{"formula": "barium hafnium niobium oxide Ba2HfNbO6", "sg": "Fm-3m, #225", "xc": "r²SCAN", "ΔH_f [eV/atom]": -3.4}
{"formula": "Sn14SiC", "sg": "I-42m", "xc": "BEEF-vdW", "remark": "doubtful: it includes the strain energy of another functional's geometry", "ΔH_f [eV/atom]": 0.3}